First-principles data

formula	system	method	remark	result
amorphous SiO2 with 2.1 OSiMe3 and 2.1 OH per nm²	C atom (in CH2O2; bonded to H and 2 O, and to C of the surface) of reacted HCOOH (turned into C2H5O2 (with CH3 from the slab, on Si)), coverage 0.69 per nm²	r2SCAN on r2SCAN+rVV10 geometries	one small patch, and a learned potential made the glass; the surface is metastable, as it has a lower form; other products may be lower	Bader charge on C in the ground state 1.08 e; final-state partial charge on C from Bader analysis, including the charge of the core hole -0.07 e; Bader electrons gained by the adsorbate upon core-hole creation (overestimates the charge transfer) 0.68
clean Ru(0001)	C atom (bonded to 2 H, N and C; one of 2 alike) of intact adsorbed SiMe3(NEt2), coverage 0.99 per nm²	r2SCAN on r2SCAN+rVV10 geometries	-	Bader charge on C in the ground state 0.35 e; final-state partial charge on C from Bader analysis, including the charge of the core hole -0.77 e; Bader electrons gained by the adsorbate upon core-hole creation (overestimates the charge transfer) 0.47; range (max − min) of C 1s shifts over like atoms in the initial-state approximation 0.20 eV